| compound | symmetry | system | theory | remark | result |
|---|---|---|---|---|---|
| orthorhombic molybdenum mononitride | #62 | Si_N defect, rich limits from the elemental reference phases or the onset of spontaneous vacancy formation, neglecting secondary compound phases | PBEsol on r²SCAN geometries | not checked against measurements; the perfect host can distort, which makes this less sure | solution energy of Si under Mo-rich conditions, relative to bulk Si 2.98 eV; solution energy of Si under N-rich conditions, relative to bulk Si 4.05 eV |
| monoclinic (P21/c) HfO2 with Y on 6.25% of the cation sites, Ti on 3.12% of the cation sites and compensating vacancies on 1.56% of the O sites | - | stress-free, one quasi-random Hf29Y2TiO63 cell | DFT-LDA | not checked against measurements | mean electronic dielectric constant 4.96 |
| gaseous Cu(OH)2 | - | name: dihydroxocopper | ωB97M-V//ωB97X-D3(BJ) | not checked against measurements; the double hybrid and the other functionals disagree | vertical electron affinity 2.33 eV; electron affinity E(optimized neutral) − E(optimized anion) 2.53 eV; negative-ion vertical detachment energy 2.92 eV |
| MoOCl3 | P21/c | - | RPBE//rev-vdW-DF2 | has imaginary modes; open d shells are described poorly without a U; on a k-mesh that can miss the band edges | computed energy gap 0.98 eV |
| gaseous WSCl2⁻ | - | anion of: dichlorosulfidotungsten | ωB97M-V//ωB97X-D3(BJ) | a ground state's spin is unsure | 2S+1 (ground state) 2 |
| α-silicon nitride | - | Sb_Si defect, Wyckoff position 6c, coordinated by 4 N at an average distance of 1.74 Å | r2SCAN meta-GGA | - | shortest Sb–N separation, defect charge -1 2.06 Å; Sb dopant offset from the lattice site at q = -1 1.69 Å; shortest Sb–N separation, defect charge -2 2.07 Å; Sb dopant offset from the lattice site at q = -2 1.72 Å; shortest Sb–N separation, defect charge -3 2.09 Å; Sb dopant offset from the lattice site at q = -3 1.74 Å |
| amorphous SiO2 with 4.1 OH/nm² | - | reaction O-H* + SiHCl3 → O-SiHCl2* + HCl (first ligand exchange), lateral cell area of 1.45 nm² | transition-state theory on r²SCAN+rVV10 | this method missed its lab check on barriers; one patch of a glass that a learned potential made | log10(k/s⁻¹) from the adsorbed state at 300 °C 3.5; log10(k/s⁻¹) from the adsorbed state at 400 °C 4.7 |
| amorphous phase of In-Ga-Zn-O with 3:2:1 cation stoichiometry | - | 10 O atoms (those within 4 Å of the defect) at an O vacancy (charge +2; the missing O was bonded to 2 In and 1 Zn; nearest metals In at 2.3 Å, In at 2.6 Å, Zn at 2.8 Å, Ga at 2.9 Å and Ga at 3.4 Å) | r2SCAN meta-GGA | not checked against measurements; a learned potential made the glass; without the cell's charged background, about 0.2 eV higher per unit of positive charge | average initial-state O 1s BE shift vs. the same atoms in the defect-free cell 0.27 eV |